Computed values

## tetragonal VTiGe (001) in No. 129
RPBE results
adsorption energy of C by RPBE: 2.47 eV

## orthorhombic palladium monogermanide (011)
RPBE results
adsorption energy of C by RPBE: 3.99 eV
adsorption energy of CH3 by RPBE: 0.47 eV
adsorption energy of C less that of CH3 by RPBE: 3.51 eV

## monoclinic Al₂Ga₇Ta₃ (100) in No. 12
RPBE results
adsorption energy of C by RPBE: 2.70 eV

## Pr4Ni25 in P6/mmm, (10-10) surface
RPBE results
adsorption energy of C by RPBE: 1.16 eV

## trigonal Fe₂Si (diiron silicide) in No. 164, (0001) surface
RPBE results
adsorption energy of C by RPBE: 2.37 eV
adsorption energy of O by RPBE: -0.20 eV
adsorption energy of C less that of O by RPBE: 2.57 eV

## orthorhombic InIrSm (210) in No. 62
RPBE results
adsorption energy of C by RPBE: 2.82 eV

## cubic AgCu₄Zr (311) in No. 216
RPBE results
adsorption energy of C by RPBE: 2.26 eV
adsorption energy of O by RPBE: -1.63 eV
adsorption energy of C less that of O by RPBE: 3.89 eV

## hexagonal Ni₁₇Pr₂ (0001) in No. 194
RPBE results
adsorption energy of C by RPBE: 1.59 eV
adsorption energy of O by RPBE: -0.76 eV
adsorption energy of C less that of O by RPBE: 2.36 eV

## cubic Zn₃Ni₂Si (100) in No. 227
RPBE results
adsorption energy of C by RPBE: 3.17 eV
adsorption energy of O by RPBE: 0.17 eV
adsorption energy of C less that of O by RPBE: 3.00 eV

## orthorhombic ordered NiSn₀.₅Ge₀.₅ (001) in No. 59, slab: large
RPBE results
adsorption energy of C by RPBE: 3.56 eV

## trigonal Ag₅Pt₇B₂ (0001) in No. 157, slab: large
RPBE results
adsorption energy of C by RPBE: 3.81 eV
adsorption energy of CH3 by RPBE: 0.80 eV
adsorption energy of C less that of CH3 by RPBE: 3.01 eV

## monoclinic Pd₆Ge₅Sb (001) in No. 11
RPBE results
adsorption energy of C by RPBE: 4.12 eV
adsorption energy of CH3 by RPBE: 1.03 eV
adsorption energy of C less that of CH3 by RPBE: 3.09 eV

## LaBeGe in P63/mmc, (10-12) surface
RPBE results
adsorption energy of C by RPBE: 2.22 eV

## Ca3GeO in Pnma
RPBE results
adsorption energy of C by RPBE: 3.47 eV

## monoclinic PtNi₃Si₄ (012) in No. 11
RPBE results
adsorption energy of C by RPBE: 2.72 eV

## trigonal Ga₂Ni₂Ge (0001) in No. 164
RPBE results
adsorption energy of C by RPBE: 3.20 eV
adsorption energy of CH3 by RPBE: 0.60 eV
adsorption energy of C less that of CH3 by RPBE: 2.60 eV

## B2 NiAl in Pm-3m, (110) surface, slab: large
RPBE results
adsorption energy of C by RPBE: 2.54 eV
adsorption energy of CH3 by RPBE: 1.14 eV
adsorption energy of C less that of CH3 by RPBE: 1.40 eV

## hexagonal Pd₂Ge (112̄1)
RPBE results
adsorption energy of C by RPBE: 3.36 eV
adsorption energy of CH3 by RPBE: 0.89 eV
adsorption energy of C less that of CH3 by RPBE: 2.47 eV

## orthorhombic Al₂NiSc (010) in No. 63
RPBE results
adsorption energy of C by RPBE: 1.34 eV

## triclinic AlNiCo₃Si₃ (021) in No. 1
RPBE results
adsorption energy of C by RPBE: 1.89 eV

## tetragonal ZnBe₂Ir₂ (001) in No. 139
RPBE results
adsorption energy of C by RPBE: 3.13 eV

## tetragonal ThB₂C₂ (001) in No. 127
RPBE results
adsorption energy of C by RPBE: 1.28 eV

## orthorhombic Tm₃AsSe₂ in No. 71
RPBE results
adsorption energy of C by RPBE: 4.14 eV

## orthorhombic Bi₁₄Rh₃ (111) in No. 70
RPBE results
adsorption energy of C by RPBE: 3.31 eV

## orthorhombic CoTiP (210) in No. 62, slab: large
RPBE results
adsorption energy of C by RPBE: 2.26 eV
adsorption energy of O by RPBE: -0.71 eV
adsorption energy of C less that of O by RPBE: 2.97 eV

## rhombohedral InBi₃Te₆ (112̄0) in No. 160
RPBE results
adsorption energy of C by RPBE: 4.31 eV

## HfZnGa5P7 in C222
RPBE results
remark: +2.93 eV on another face
adsorption energy of C by RPBE: 2.53 eV

## Co2Ni5Ga4Sb4 in R3m
RPBE results
adsorption energy of C by RPBE: 2.95 eV

## trigonal Sn₆Pt₂Ni (0001) in No. 164
RPBE results
adsorption energy of C by RPBE: 4.51 eV
adsorption energy of CH3 by RPBE: 0.85 eV
adsorption energy of C less that of CH3 by RPBE: 3.66 eV

## B2 ruthenium monoaluminide (110) in No. 221, slab: large
RPBE results
adsorption energy of C by RPBE: 1.50 eV
adsorption energy of O by RPBE: -0.31 eV
adsorption energy of C less that of O by RPBE: 1.81 eV

## monoclinic Ni₄B₃
RPBE results
remark: +2.03 eV on another face
adsorption energy of C by RPBE: 2.49 eV

## orthorhombic InPdAc (101) in No. 62
RPBE results
adsorption energy of C by RPBE: 2.99 eV
adsorption energy of CH3 by RPBE: 0.49 eV
adsorption energy of C less that of CH3 by RPBE: 2.50 eV